With PBEsol on r2SCAN+rVV10 geometries, we obtain for a ferroelectric o-phase (Pca21) Hf0.5Zr0.5O2 (001) layer between two grounded Ti-terminated TiN (111) contacts (8 cation planes thick, ordered alloy, rock-salt TiN strained to fit the film, abrupt single-domain model, polarization counted from cubic fluorite, polarized from bottom to top, with one O vacancy between cation planes 4 and 5 from the bottom, on a site that is fourfold in the bulk, one per 79 Å², neutral cell) (remark: not checked against measurements; the film became distorted at an interface) an E_f(vacancy) (vs. O2 at 0 K, uncorrected) of 6.04 eV. With PBEsol on r2SCAN+rVV10 geometries, we obtain for a ferroelectric Pca2_1 Hf0.5Zr0.5O2(001) film sandwiched between Mo(110) electrodes under short-circuit conditions (8 cation planes thick, ordered alloy, bcc Mo strained to fit the film, abrupt single-domain model, polarization counted from cubic fluorite, polarized from bottom to top, with one O vacancy between cation planes 1 and 2 from the bottom, on a site that is threefold in the bulk, one per 79 Å², neutral cell) (remark: not checked against measurements) an E_f(vacancy) (vs. O2 at 0 K, uncorrected) of 5.48 eV. Calculations on a ferroelectric Pca2_1 Hf0.5Zr0.5O2(111) film sandwiched between Ru(0001) electrodes under short-circuit conditions (6 cation planes thick, ordered alloy, hcp Ru strained to fit the film, abrupt single-domain model, polarization counted from cubic fluorite, polarized from bottom to top, with one O vacancy just under cation plane 2 from the bottom (by its place in the cubic fluorite), on a site that is fourfold in the bulk, one per 45 Å², neutral cell) with PBEsol with a finer k-mesh on r2SCAN+rVV10 geometries (remark: not checked against measurements) yield an E_f(vacancy) (vs. O2 at 0 K, uncorrected) of 5.76 eV. Calculations on the short-circuited Pt/o-Hf0.5Zr0.5O2/Pt heterostructure (polar Pca2_1 phase, all layers (111)-oriented) (6 cation planes thick, ordered alloy, fcc Pt strained to fit the film, abrupt single-domain model, polarization counted from cubic fluorite, polarized from bottom to top, with one O vacancy just above cation plane 1 from the bottom (by its place in the cubic fluorite), on a site that is fourfold in the bulk, one per 45 Å², neutral cell) with LDA on r2SCAN+rVV10 geometries (remark: not checked against measurements; an electrode reconstructed) yield an E_f(vacancy) (vs. O2 at 0 K, uncorrected) of 3.90 eV. Calculations on the short-circuited Rh/o-Hf0.5Zr0.5O2/Rh heterostructure (polar Pca2_1 phase, all layers (111)-oriented) (6 cation planes thick, ordered alloy, fcc Rh strained to fit the film, abrupt single-domain model, polarization counted from cubic fluorite, polarized from bottom to top, with one O vacancy just under cation plane 2 from the bottom (by its place in the cubic fluorite), on a site that is threefold in the bulk, one per 45 Å², neutral cell) with PBEsol with a finer k-mesh on r2SCAN+rVV10 geometries (remark: not checked against measurements; the defect is spread over several sites) yield an E_f(vacancy) (vs. O2 at 0 K, uncorrected) of 4.14 eV. With PBEsol on r2SCAN+rVV10 geometries, we obtain for a Pca2_1 Hf0.5Zr0.5O2(001) ferroelectric capacitor with RhAl(110) top and bottom electrodes in short circuit (8 cation planes thick, ordered alloy, CsCl-type RhAl strained to fit the film, abrupt single-domain model, polarization counted from cubic fluorite, polarized from bottom to top, with one O vacancy in the outermost layer at the top interface, one per 79 Å², neutral cell) (remark: not checked against measurements) an E_f(vacancy) (vs. O2 at 0 K, uncorrected) of 3.96 eV. With r2SCAN+rVV10, we obtain for a shorted capacitor of polar (Pca21) Hf0.5Zr0.5O2 (001) between RuAl(110) electrodes (8 cation planes thick, ordered alloy, CsCl-type RuAl strained to fit the film, abrupt single-domain model, polarization counted from cubic fluorite, polarized from bottom to top, with one O vacancy in the outermost layer at the bottom interface, one per 79 Å², neutral cell) (remark: not checked against measurements) an E_f(vacancy) (vs. O2 at 0 K, uncorrected) of 3.94 eV, an electrons transferred from defect to bottom-electrode atoms (Bader) of 1.1 and a defect-induced change in total Bader electron population of the top electrode's host atoms of 0.00. Calculations on a ferroelectric o-phase (Pca21) Hf0.5Zr0.5O2 (001) layer between two grounded Ta-terminated TaN (111) contacts (8 cation planes thick, ordered alloy, rock-salt TaN strained to fit the film, abrupt single-domain model, polarization counted from cubic fluorite, polarized from bottom to top, with one O vacancy in the outermost layer at the bottom interface, one per 79 Å², neutral cell) with PBEsol on r2SCAN+rVV10 geometries (remark: not checked against measurements; an electrode reconstructed; includes a change in the film far from the defect; includes the electrode's rearranging) yield an E_f(vacancy) (vs. O2 at 0 K, uncorrected) of 4.70 eV. With LDA on r2SCAN+rVV10 geometries, we obtain for a shorted capacitor of polar (Pca21) Hf0.5Zr0.5O2 (001) between Co-ended CoSi2(001) electrodes (8 cation planes thick, ordered alloy, fluorite-type CoSi2 strained to fit the film, abrupt single-domain model, polarization counted from cubic fluorite, polarized from bottom to top, with one O vacancy in the outermost layer at the bottom interface, one per 53 Å², neutral cell) (remark: not checked against measurements; the electrode is strained by up to 5.1%) an E_f(vacancy) (vs. O2 at 0 K, uncorrected) of 4.35 eV. With r2SCAN+rVV10, we obtain for a ferroelectric Pca2_1 HfO2(111) film sandwiched between Ru(0001) electrodes under short-circuit conditions (6 cation planes thick, hcp Ru strained to fit the film, abrupt single-domain model, polarization counted from cubic fluorite, polarized from bottom to top, with one O vacancy in the outermost layer at the top interface, one per 45 Å², neutral cell) (remark: not checked against measurements) an E_f(vacancy) (vs. O2 at 0 K, uncorrected) of 4.19 eV, an electrons transferred from defect to bottom-electrode atoms (Bader) of -0.01 and a defect-induced change in total Bader electron population of the top electrode's host atoms of 0.87. Calculations on an MFM capacitor at 0 V (ferroelectric: Pca21 Hf0.5Zr0.5O2 (001), both electrodes: Si-terminated MoSi2 (001)) (8 cation planes thick, ordered alloy, tetragonal MoSi2 strained to fit the film, abrupt single-domain model, polarization counted from cubic fluorite, polarized from bottom to top, with one O vacancy in the outermost layer at the top interface, one per 53 Å², neutral cell) with LDA on r2SCAN+rVV10 geometries (remark: not checked against measurements) yield an E_f(vacancy) (vs. O2 at 0 K, uncorrected) of 4.71 eV. With PBEsol on r2SCAN+rVV10 geometries, we obtain for a ferroelectric Pca2_1 ZrO2(111) film sandwiched between Ru(0001) electrodes under short-circuit conditions (6 cation planes thick, hcp Ru strained to fit the film, abrupt single-domain model, polarization counted from cubic fluorite, polarized from bottom to top, with one O vacancy in the outermost layer at the bottom interface, one per 46 Å², neutral cell) (remark: not checked against measurements) an E_f(vacancy) (vs. O2 at 0 K, uncorrected) of 3.44 eV.